Computed values

Crystal	Space group	Case	Method	Result
Mg2Te3O8	C2/c	-	r2SCAN	crystallographic density Dx 4.89 g cm⁻³; formation energy with respect to competing phases -27 meV per atom; cohesive energy (E_coh) 4.28 eV per atom
Zn3Ga2Sn2SiN8	Pc	-	r2SCAN	V/N 12 Å^3/atom
Ta4Nb3WSi16 (311) surface	P222	-	RPBE	adsorption energy of atomic hydrogen at the GGA-RPBE level -0.27 eV; adsorption energy of atomic nitrogen at the GGA-RPBE level -0.70 eV; ΔE_H* − ΔE_N* (RPBE) 0.43 eV
Cu6Au3Be2Zn4 (310) surface	Immm	slab: large	r2SCAN	energy of carbon adsorption with the regularized-restored SCAN (r²SCAN) functional 2.68 eV; CO adsorption energy (r2SCAN) -1.02 eV; r2SCAN adsorption energy of C relative to that of CO 3.70 eV